DFT results

Calculations on orthorhombic Ga4HgZnAg2Y2 in C222, #21 with DFT-PBEsol yield a density of 8.188 g/cm3, a nearest-neighbor distance averaged over all atoms of 2.615 Å, a lattice constant a of 5.939 Å, a cell length b of 10.85 Å, a lattice constant c of 5.906 Å and an average Y-site bond length (16 nearest neighbors) of 3.309 Å.

With DFT-HSE06, we obtain for monoclinic PdKCsI2Cl2 in P2/m, #10 a density of 3.647 g/cm3, a nearest-neighbor distance averaged over all atoms of 2.730 Å, a lattice constant a of 7.460 Å, a cell length b of 4.640 Å, a lattice constant c of 8.122 Å and a lattice angle β of the conventional cell of 102.4 deg.

Calculations on triclinic InAlOs2O8 in P-1, #2 with DFT-PBEsol yield a density of 8.380 g/cm3, a nearest-neighbor distance averaged over all atoms of 1.921 Å, a lattice constant a of 4.580 Å, a cell length b of 5.491 Å, a lattice constant c of 5.507 Å and a mean nearest-neighbour (NN) distance of aluminum for a coordination number of 6 of 1.930 Å.

Calculations on trigonal Al3PtTi2 in P3m1, #156 with DFT-r2SCAN yield a density of 6.362 g/cm3, a nearest-neighbor distance averaged over all atoms of 2.705 Å, a lattice constant a of 2.922 Å, a lattice constant c of 13.12 Å and an average Pt-site bond length (12 nearest neighbors) of 2.771 Å.

Calculations on cubic Ni4RhTa in F-43m, #216 (biaxially strained by -0.75% in the (001) plane) with DFT-r2SCAN yield a density of 12.16 g/cm3, a nearest-neighbor distance averaged over all atoms of 2.438 Å, a distance from rhodium to the closest atom in its first coordination shell of 2.713 Å, a d_max from Rh to its first coordination shell of 2.844 Å and a strain perpendicular to the (001) plane of 0.647 %.

Calculations on orthorhombic Sn2OFI in Cmme, #67 with DFT-r2SCAN yield a density of 5.926 g/cm3, a nearest-neighbor distance averaged over all atoms of 2.540 Å, a lattice constant a of 5.770 Å, a cell length b of 13.35 Å, a lattice constant c of 5.809 Å and a mean nearest-neighbour (NN) distance of iodine for a coordination number of 6 of 3.521 Å.

Calculations on monoclinic Cd2SiO4 in C2/m, #12 with DFT-HSE06 yield a density of 6.913 g/cm3, a nearest-neighbor distance averaged over all atoms of 1.893 Å, a lattice constant a of 10.46 Å, a cell length b of 2.950 Å, a lattice constant c of 5.589 Å and a lattice angle β of the conventional cell of 118.0 deg.

Calculations on trigonal TiTlCsF6 in P312, #149 with DFT-r2SCAN yield a density of 4.126 g/cm3, a nearest-neighbor distance averaged over all atoms of 2.102 Å, a lattice constant a of 6.453 Å and an average Ti-site bond length (6 nearest neighbors) of 1.879 Å.

In the lab, SrCl2 (Fm-3m) shows a density of 3.05 g/cm³ (288 to 298 K). Calculations on SrCl2 in Pnma with DFT-HSE06 yield a density of 2.866 g/cm3, a nearest-neighbor distance averaged over all atoms of 2.940 Å, a lattice constant a of 10.74 Å, a cell length b of 4.625 Å, a lattice constant c of 7.400 Å and a mean nearest-neighbour (NN) distance of chlorine for a coordination number of 3 of 2.965 Å.

Calculations on HfPdZn4 in P4/mmm with DFT-r2SCAN yield a density of 9.963 g/cm3, a nearest-neighbor distance averaged over all atoms of 2.665 Å, a lattice constant a of 3.021 Å, a lattice constant c of 9.977 Å and an average Pd-site bond length (14 nearest neighbors) of 2.800 Å.

Calculations on monoclinic Ca5As7P in Cm, #8 with DFT-r2SCAN yield a density of 3.864 g/cm3, a nearest-neighbor distance averaged over all atoms of 2.591 Å, a lattice constant a of 7.152 Å, a cell length b of 12.33 Å, a lattice constant c of 7.746 Å and a lattice angle β of the conventional cell of 108.0 deg.

Calculations on triclinic Al5Ge3 in P1, #1 with DFT-PBEsol yield a density of 3.723 g/cm3, a nearest-neighbor distance averaged over all atoms of 2.528 Å, a lattice constant a of 4.715 Å, a cell length b of 6.218 Å, a lattice constant c of 6.226 Å and an average Al-site bond length (4 nearest neighbors) of 2.613 Å.

With r2SCAN+D3(BJ), we obtain for HfCl3Br in Pmn21 a density of 3.653 g/cm3, a nearest-neighbor distance averaged over all atoms of 2.330 Å, a lattice constant a of 7.763 Å, a cell length b of 6.797 Å, a lattice constant c of 6.284 Å and an average Hf-site bond length (4 nearest neighbors) of 2.338 Å.

With DFT-r2SCAN, we obtain for trigonal Co2SrP2 in P3221, #154 a density of 5.518 g/cm3, a nearest-neighbor distance averaged over all atoms of 2.333 Å, a lattice constant a of 6.447 Å, a lattice constant c of 6.708 Å and an average Co-site bond length (4 nearest neighbors) of 2.222 Å.

With DFT-r2SCAN, we obtain for orthorhombic ZnBaF4 in Cmcm, #63 a density of 5.327 g/cm3, a nearest-neighbor distance averaged over all atoms of 2.109 Å, a lattice constant a of 4.249 Å, a cell length b of 14.21 Å, a lattice constant c of 5.754 Å and an average Zn-site bond length (6 nearest neighbors) of 2.023 Å.

Calculations on tetragonal Co8W in I4/mmm, #139 with DFT-PBEsol yield a density of 11.23 g/cm3, a nearest-neighbor distance averaged over all atoms of 2.426 Å, a lattice constant a of 7.445 Å, a lattice constant c of 3.497 Å and an average W-site bond length (12 nearest neighbors) of 2.511 Å.

Calculations on tetragonal Zn5SSe4 in I4/mmm, #139 with DFT-r2SCAN yield a density of 6.120 g/cm3, a nearest-neighbor distance averaged over all atoms of 2.576 Å, a lattice constant a of 3.727 Å, a lattice constant c of 26.37 Å and an average Zn-site bond length (6 nearest neighbors) of 2.636 Å.

With DFT-r2SCAN, we obtain for hexagonal Sn2CuNi3 in P6/mmm, #191 a density of 8.319 g/cm3, a nearest-neighbor distance averaged over all atoms of 2.558 Å, a lattice constant a of 5.097 Å, a lattice constant c of 4.233 Å and an average Cu-site bond length (6 nearest neighbors) of 2.548 Å.

With DFT-r2SCAN, we obtain for tetragonal InSc2LaN in P4/mmm, #123 a density of 5.608 g/cm3, a nearest-neighbor distance averaged over all atoms of 2.530 Å, a mean nearest-neighbour (NN) distance of scandium for a coordination number of 2 of 2.298 Å and a mean nearest-neighbour (NN) distance of lanthanum for a coordination number of 2 of 2.508 Å.

Calculations on hexagonal WVN2 in P-62m, #189 with DFT-r2SCAN yield a density of 11.58 g/cm3, a nearest-neighbor distance averaged over all atoms of 2.124 Å, a lattice constant a of 4.871 Å, a lattice constant c of 5.500 Å, a mean nearest-neighbour (NN) distance of tungsten for a coordination number of 6 of 2.130 Å and a mean nearest-neighbour (NN) distance of vanadium for a coordination number of 6 of 2.125 Å.

Experiment gives SrO (cubic, Fm-3m) a density of 4.99 g/cm³ (single crystal, 300 K). Calculations on hexagonal SrO in P63/mmc, #194 (initially wurtzite) with DFT-r2SCAN yield a density of 4.210 g/cm3, a nearest-neighbor distance averaged over all atoms of 2.471 Å, a lattice constant a of 4.280 Å, a lattice constant c of 5.153 Å and a shortest interatomic distance involving Sr of 2.471 Å.

With DFT-r2SCAN, we obtain for monoclinic CrVTa10 in C2/m, #12 a density of 15.42 g/cm3, a nearest-neighbor distance averaged over all atoms of 2.749 Å, a lattice constant a of 9.241 Å, a cell length b of 6.507 Å, a lattice constant c of 7.225 Å and a lattice angle β of the conventional cell of 108.6 deg.

With DFT-HSE06, we obtain for orthorhombic Ag3CuSr2Te4 in C222, #21 a density of 6.543 g/cm3, a nearest-neighbor distance averaged over all atoms of 2.956 Å, a lattice constant a of 6.057 Å, a cell length b of 14.88 Å, a lattice constant c of 6.040 Å and a mean nearest-neighbour (NN) distance of silver for a coordination number of 8 of 2.951 Å.

Calculations on trigonal Al2In2PN3 in P3m1, #156 with DFT-r2SCAN yield a density of 4.825 g/cm3, a nearest-neighbor distance averaged over all atoms of 2.078 Å, a lattice constant a of 3.500 Å, a lattice constant c of 11.57 Å and an average N-site bond length (4 nearest neighbors) of 2.114 Å.